Computed values

Calculations on tetragonal LiLa2Rh4P3 (space group P-4m2) with r²SCAN yield a nearest-neighbour Rh–P distance of 2.34 Å, a nearest-neighbour Li–Rh distance of 2.44 Å and a nearest-neighbour La–Rh distance of 3.08 Å.

Calculations on Na2CeI6 (space group R-3) with r2SCAN + SOC yield a VB spin splitting of 0.00 meV, a valence-band linear Rashba/Dresselhaus spin-splitting coefficient of 0.00 eV Å, a magnitude of the conduction-band spin splitting of 0.00 meV and a spin-splitting strength α in the conduction band of 0.00 eV Å.

Calculations on monoclinic Na2Ga2Te3Se (space group C2) with r2SCAN + SOC yield a VB spin splitting of 21 meV, a valence-band linear Rashba/Dresselhaus spin-splitting coefficient of 0.30 eV Å, a magnitude of the conduction-band spin splitting of 0.00 meV and a spin-splitting strength α in the conduction band of 0.19 eV Å.

With r²SCAN, we obtain for KEu(NH2)3 (space group P21/c) a Eu 5d projected DOS at the Fermi level (states/eV per Eu atom) of 0.034, a Eu 4f projected DOS at the Fermi level (states/eV per Eu atom) of 1.34, a N 2p projected DOS at the Fermi level (states/eV per N atom) of 0.021 and a H 1s projected DOS at the Fermi level (states/eV per H atom) of 0.005.

Calculations on K2Ga2Sn (space group I4/mmm) with r²SCAN yield a calculated bandgap energy of 0.00 eV.

With r2SCAN+rVV10 shifted to the HSE06 gap, we obtain for triclinic C18H20CuN2O4 (space group P-1) a photon energy at which the direct absorption coefficient reaches 1 μm⁻¹ of 4.15 eV, a calculated absorption onset relative to the band gap of 1.02 eV, a photon energy at which the direct absorption coefficient reaches 10 μm⁻¹ of 4.23 eV, an α at 589 nm (direct transitions only) of 0.00 per μm and a limiting efficiency of a 0.5-micrometre-thick solar cell based on the direct absorption spectrum of 0.3 %.

With r²SCAN, we obtain for LaNbRu (space group P4/nmm) a bulk elastic modulus of 94 GPa.

With r2SCAN+rVV10 shifted to the HSE06 gap, we obtain for cubic barium hafnium sulfide (space group Pm-3m) an α at 589 nm (direct transitions only) of 5.0 per μm and a limiting efficiency of a 0.5-micrometre-thick solar cell based on the direct absorption spectrum of 17.7 %.

With r²SCAN, we obtain for monoclinic HfZr5Rh6 (space group C2/m) an average interband ε₂ between 800 and 2500 nm of 34.

Calculations on tetragonal Y2PdCu3Ge4 (space group P-4m2) with r²SCAN yield an elastic constant C11 of 153 GPa, an elastic constant C12 of 78.4 GPa, an elastic constant C13 of 97.4 GPa, an elastic constant C33 of 163 GPa, an elastic constant C44 of 35.5 GPa and an elastic constant C66 of 43.8 GPa.

With r2SCAN+U, we obtain for monoclinic Mn2O(PO4) (space group C2/c) an effective electron mass at 8° to the c direction of 1.5 m0, an electron eff. mass (8° off the (100) normal) of 17 m0 and an electron effective mass along [010] of 40 m0.

With r²SCAN, we obtain for monoclinic Dy2CoGe2 (space group C2/m) an electric field gradient V_zz at Co of 5.45 ×10²¹ V/m², an asymmetry parameter η of the Co EFG tensor of 0.96, an abs(C_Q) for Co of 55.3 MHz and a max. NQR freq. (Co) of 10.7 MHz.

With r²SCAN, we obtain for orthorhombic RbPtWO6 (space group Imma) a Pt 5d projected DOS at the Fermi level (states/eV per Pt atom) of 0.75, a W 5d projected DOS at the Fermi level (states/eV per W atom) of 0.042 and an O 2p projected DOS at the Fermi level (states/eV per O atom) of 0.30.

With r2SCAN+U, we obtain for monoclinic LiPaMoO4 (space group C2/m) a magnetization M of 0.00 μB/atom.

Calculations on trigonal La3TeI7 (space group P3m1) with r2SCAN+rVV10 yield a mean atomic volume of 46.0 Å3/atom.

With r²SCAN, we obtain for BaAu3Al2 (space group Cmcm) a shear elastic modulus of 29.5 GPa, an elastic modulus of 78.9 GPa, a Poisson's ratio of 0.34, a volumetric mass density of 9.96 g/cm3, a bulk modulus of 80.7 GPa and a universal anisotropy factor A_U of 0.44.

Calculations on Ba2ScGaS5 (space group Cmc21) with r2SCAN+rVV10 yield an electric field gradient V_zz at Sc of 1.38 ×10²¹ V/m², an asymmetry parameter η of the Sc EFG tensor of 0.38, an abs(C_Q) for Sc of 7.36 MHz, a max. NQR freq. (Sc) of 1.55 MHz, an electric field gradient V_zz at Ga of -4.78 ×10²¹ V/m² and an asymmetry parameter η of the Ga EFG tensor of 0.55.

With r²SCAN, we obtain for monoclinic Sr3Zn8Ga3 (space group C2/m) a σ_abs/V for a small spherical nanoparticle in water at λ = 400–700 nm of 14 μm²/μm³ and a σ_abs/V for a small spherical nanoparticle in water at λ = 700–1350 nm of 3.8 μm²/μm³.

With r²SCAN, we obtain for Nb6WSn (space group Pm-3) a Re ε_r at 633 nm wavelength of -5.7 and an imaginary dielectric function ε_2(633 nm) of 27.

Calculations on hexagonal Sr3PdIn3Sn2 (space group P-62m) with r²SCAN yield an E_f of -0.67 eV atom⁻¹.

Calculations on tetragonal MnPt2Au (space group P4/mmm) with r²SCAN yield a σ_abs/V for a small spherical nanoparticle in water at λ = 400–700 nm of 12 μm²/μm³ and a σ_abs/V for a small spherical nanoparticle in water at λ = 700–1350 nm of 5.2 μm²/μm³.

With r2SCAN+rVV10, we obtain for CsCuThSe3 (space group Cmcm) an electron effective mass m_n* (density of states) of 1.1 m0, an effective conduction band density of states (300 K) of 2.8e+19 per cm³, an energy difference between the first and second conduction bands of 0.17 eV, a hole mass of 1.2 m0, a valence-band density-of-states effective mass of 2.1 m0 and a VB effective density of states at room temperature of 7.4e+19 per cm³.

Calculations on monoclinic Ag3ZrF7 (space group Cm) with r²SCAN yield an electron effective mass m_n* (density of states) of 0.71 m0, an effective conduction band density of states (300 K) of 1.5e+19 per cm³, an energy difference between the first and second conduction bands of 2.68 eV, a hole mass of 12 m0, a valence-band density-of-states effective mass of 22 m0 and a VB effective density of states at room temperature of 2.6e+21 per cm³.

Calculations on triclinic Bi6Ti3RuO18 (space group P1) with r²SCAN yield a magnetization M of 0.07 μB/atom.